Computed values

RbLiTeCl₆ in #149, neutral Kr in an interstitial position, 27-atom cell, chemical potentials of the pure elements by HSE06 (remark: doubtful: it includes the strain energy of another functional's geometry) => defect formation energy 0.55 eV
Y5AgZn2 in Fmmm, neutral Zn-on-Ag antisite, 32-atom cell, from the pure elements by PET-OMat-S (machine-learned potential) => defect formation energy -0.04 eV
Pb₄Se₃Te in #139, neutral Pb-on-Se antisite defect (site 2 of 2), 40-atom cell, chemical potentials of the pure elements by PET-MAD-S 1.6 (machine-learned potential) => defect formation energy 2.48 eV
Ga₄Al₄TeSe₇ in #156, neutral vacant Ga site (site 1 of 4), 48-atom cell, chemical potentials of the pure elements by MACE-MPA-0 (machine-learned potential) (remark: doubtful: it includes the strain energy of another functional's geometry) => defect formation energy 1.19 eV
Hf-Mo-Al compound Hf₆MoAl in #12, neutral Hf-on-Al antisite defect, 32-atom cell, chemical potentials of the pure elements by PET-OMat-S (machine-learned potential) => defect formation energy 1.88 eV
MgPbSSe in #10, neutral vacant S site, 32-atom cell, chemical potentials of the pure elements by HSE06 (remark: doubtful: it includes the strain energy of another functional's geometry) => defect formation energy 2.43 eV
Cd₄Hg₂Se₃Te₃ in #156, neutral Te-on-Se antisite defect (site 1 of 3), 36-atom cell, chemical potentials of the pure elements by r2SCAN => defect formation energy 0.27 eV
Ga3AlAs2Sb2 in C2, neutral Ga vacancy (site 2 of 2), 32-atom cell, from the pure elements by mBEEF (remark: doubtful: it includes the strain energy of another functional's geometry) => defect formation energy 3.09 eV
MgCd₅STe₅ in #156, neutral vacant Cd site (site 2 of 5), 36-atom cell, chemical potentials of the pure elements by r2SCAN => defect formation energy 2.80 eV
C₃Se₂Cl₄ in #11, neutral vacant Se site, 36-atom cell, chemical potentials of the pure elements by rVV10 => defect formation energy 1.78 eV
SrMg6Al2 in P4/mmm, neutral Mg vacancy (site 1 of 3), 72-atom cell, from the pure elements by OFR2 (remark: doubtful: it includes the strain energy of another functional's geometry) => defect formation energy 1.00 eV
Ga₅NP₂As₂ in #44, neutral vacant Ga site (next to 1 As and 3 P), 30-atom cell, chemical potentials of the pure elements by LDA (remark: doubtful: it includes the strain energy of another functional's geometry) => defect formation energy 3.24 eV
orthorhombic cadmium stannate, neutral Ti in an interstitial position, 28-atom cell, chemical potentials of the pure elements by BLYP (remark: doubtful: it includes the strain energy of another functional's geometry) => defect formation energy 2.83 eV
francium lithium indium chloride Fr₂LiInCl₆ in #225, neutral vacant Cl site, 30-atom cell, chemical potentials of the pure elements by PBEsol => defect formation energy 2.69 eV
magnesium lead tin selenide MgPb₃Sn₂Se₆ in #156, neutral vacant Se site (site 5 of 6), 36-atom cell, chemical potentials of the pure elements by PBEsol => defect formation energy 2.10 eV
Ti-Ir-Ni-Al compound Ti₃Ir₂NiAl₃ in #189, neutral Al-on-Ti antisite defect, 27-atom cell, chemical potentials of the pure elements by LDA (remark: doubtful: it includes the strain energy of another functional's geometry) => defect formation energy 0.48 eV